Q: What does PBEsol+DMFT give for Cd2Mn2SeTe3 (P3m1, trigonal) (constrained to the Cd2Zn2SeTe3 lattice)?
A: The maximum dynamically screened moment of a d shell in the paramagnetic state is 4.828 μB and the max. d-shell μ_inst is 4.846 μB.

Q: What does PBEsol+DMFT give for AlCoCu6 (P4/mmm, tetragonal)?
A: The maximum dynamically screened moment of a d shell in the paramagnetic state is 0.848 μB, the max. d-shell μ_inst is 1.560 μB and the effective mass enhancement is 2.069.

Task: estimate the PBEsol+DMFT result for BaO8V3 (C2/m, monoclinic).
Answer: maximum dynamically screened moment of a d shell in the paramagnetic state 0.928 μB and max. d-shell μ_inst 1.530 μB

Q: What does PBEsol+DMFT give for HfNbMn3Ge4 (Fmm2)?
A: The maximum dynamically screened moment of a d shell in the paramagnetic state is 1.757 μB and the max. d-shell μ_inst is 2.517 μB.

Q: What does PBEsol+DMFT give for A15 Nb3Pt (Pm-3n)?
A: The maximum dynamically screened moment of a d shell in the paramagnetic state is 0.138 μB, the max. d-shell μ_inst is 1.738 μB and the effective mass enhancement is 1.128.

Task: estimate the PBEsol+DMFT result for Co3Y4Zn (Pmm2, orthorhombic) ((010)-plane biaxial strain: -1%).
Answer: maximum dynamically screened moment of a d shell in the paramagnetic state 0.354 μB, max. d-shell μ_inst 1.456 μB and effective mass enhancement 1.369

Task: estimate the PBEsol+DMFT result for Ge2MnNiSr (I-4m2, tetragonal) ((110)-plane biaxial strain: -1%).
Answer: maximum dynamically screened moment of a d shell in the paramagnetic state 2.427 μB and max. d-shell μ_inst 2.921 μB

Task: estimate the PBEsol+DMFT result for Fe7Mn (I4/mmm, tetragonal).
Answer: maximum dynamically screened moment of a d shell in the paramagnetic state 1.839 μB and max. d-shell μ_inst 2.631 μB

Q: What does PBEsol+DMFT give for Ge6HfNi6 (P6/mmm, hexagonal) ((0001)-plane biaxial strain: -1.5%)?
A: The maximum dynamically screened moment of a d shell in the paramagnetic state is 0.063 μB, the max. d-shell μ_inst is 0.982 μB and the effective mass enhancement is 1.195.

Q: What does PBEsol+DMFT give for L10 CoPt?
A: The maximum dynamically screened moment of a d shell in the paramagnetic state is 1.222 μB, the max. d-shell μ_inst is 1.781 μB and the effective mass enhancement is 2.735.

Q: What does PBEsol+DMFT give for FeNi4SnZn2 (P4/mmm, tetragonal) (remark: not the ground state)?
A: The maximum dynamically screened moment of a d shell in the paramagnetic state is 2.480 μB and the max. d-shell μ_inst is 2.677 μB.

Task: estimate the PBEsol+DMFT result for CoNi3Sn6Y (Cm, monoclinic) ((001)-plane biaxial strain: -1%).
Answer: maximum dynamically screened moment of a d shell in the paramagnetic state 0.134 μB, max. d-shell μ_inst 1.338 μB and effective mass enhancement 1.171

Task: estimate the PBEsol+DMFT result for GeNb2 (I4/mcm, tetragonal).
Answer: maximum dynamically screened moment of a d shell in the paramagnetic state 0.133 μB, max. d-shell μ_inst 1.736 μB and effective mass enhancement 1.107

Task: estimate the PBEsol+DMFT result for FeHf2Mn3 (R-3m, rhombohedral).
Answer: maximum dynamically screened moment of a d shell in the paramagnetic state 1.154 μB, max. d-shell μ_inst 2.338 μB and effective mass enhancement 2.242

Task: estimate the PBEsol+DMFT result for CoNiSb4V2 (P-3m1, trigonal) ((0001)-plane biaxial strain: -1.5%).
Answer: maximum dynamically screened moment of a d shell in the paramagnetic state 0.591 μB, max. d-shell μ_inst 2.072 μB and effective mass enhancement 1.471

Task: estimate the PBEsol+DMFT result for FeSi-type chromium monogermanide.
Answer: maximum dynamically screened moment of a d shell in the paramagnetic state 0.905 μB, max. d-shell μ_inst 2.191 μB and effective mass enhancement 1.962

Task: estimate the PBEsol+DMFT result for AlMn2S8V3 (R-3m, rhombohedral) (constrained to the Mn2Cr3AlS8 lattice).
Answer: maximum dynamically screened moment of a d shell in the paramagnetic state 4.677 μB and max. d-shell μ_inst 4.715 μB

Q: What does PBEsol+DMFT give for CoCrF6 (R-3, rhombohedral)?
A: The maximum dynamically screened moment of a d shell in the paramagnetic state is 3.857 μB and the max. d-shell μ_inst is 3.875 μB.

Q: What does PBEsol+DMFT give for Fe4Pt3Pd2 (C2/m)?
A: The maximum dynamically screened moment of a d shell in the paramagnetic state is 2.683 μB and the max. d-shell μ_inst is 2.872 μB.

Task: estimate the PBEsol+DMFT result for MnPd6Sc (P4/mmm, tetragonal).
Answer: maximum dynamically screened moment of a d shell in the paramagnetic state 4.069 μB and max. d-shell μ_inst 4.153 μB

Task: estimate the PBEsol+DMFT result for Bi3RuSc2O9 (P-3m1) (on the lattice of Bi3RuFe2O9).
Answer: maximum dynamically screened moment of a d shell in the paramagnetic state 0.868 μB and max. d-shell μ_inst 1.462 μB

Q: What does PBEsol+DMFT give for TiRhCoZn (F-43m)?
A: The maximum dynamically screened moment of a d shell in the paramagnetic state is 0.088 μB, the max. d-shell μ_inst is 1.584 μB and the effective mass enhancement is 1.252.

Q: What does PBEsol+DMFT give for Co4NiPt3 (Cm, monoclinic)?
A: The maximum dynamically screened moment of a d shell in the paramagnetic state is 1.296 μB, the max. d-shell μ_inst is 1.790 μB and the effective mass enhancement is 2.604.

Task: estimate the PBEsol+DMFT result for tistarite (dititanium trioxide) (ε_[1-100] = +1.5%, uniaxial).
Answer: maximum dynamically screened moment of a d shell in the paramagnetic state 0.157 μB, max. d-shell μ_inst 1.328 μB and effective mass enhancement 1.361

Q: What does PBEsol+DMFT give for Cr2PdTe4 (C2/m, monoclinic) (remark: not the ground state)?
A: The maximum dynamically screened moment of a d shell in the paramagnetic state is 3.223 μB and the max. d-shell μ_inst is 3.473 μB.

Q: What does PBEsol+DMFT give for Pd3TeSe5 (R3)?
A: The maximum dynamically screened moment of a d shell in the paramagnetic state is 0.041 μB, the max. d-shell μ_inst is 0.932 μB and the effective mass enhancement is 1.033.

Task: estimate the PBEsol+DMFT result for Ni7Pt (P-6m2, hexagonal) ((0001)-plane biaxial strain: +2.4%).
Answer: maximum dynamically screened moment of a d shell in the paramagnetic state 0.462 μB, max. d-shell μ_inst 1.053 μB and effective mass enhancement 2.372

Task: estimate the PBEsol+DMFT result for LiMnPt2 (Fm-3m, cubic) (remark: not the ground state).
Answer: maximum dynamically screened moment of a d shell in the paramagnetic state 3.912 μB and max. d-shell μ_inst 4.022 μB

Q: What does PBEsol+DMFT give for Fe2KSe2 (I4/mmm, tetragonal)?
A: The maximum dynamically screened moment of a d shell in the paramagnetic state is 2.625 μB and the max. d-shell μ_inst is 2.821 μB.

Task: estimate the PBEsol+DMFT result for Au2CoNi2 (I4mm, tetragonal) (constrained to the CoPd2Ni2 lattice).
Answer: maximum dynamically screened moment of a d shell in the paramagnetic state 1.251 μB, max. d-shell μ_inst 1.708 μB and effective mass enhancement 3.084

Q: What does PBEsol+DMFT give for B2CoPd (P21/c, monoclinic) (ε_[010] = -1%, uniaxial)?
A: The maximum dynamically screened moment of a d shell in the paramagnetic state is 0.175 μB, the max. d-shell μ_inst is 1.433 μB and the effective mass enhancement is 1.278.

Task: estimate the PBEsol+DMFT result for ZrCo5 (F-43m).
Answer: maximum dynamically screened moment of a d shell in the paramagnetic state 1.424 μB and max. d-shell μ_inst 1.786 μB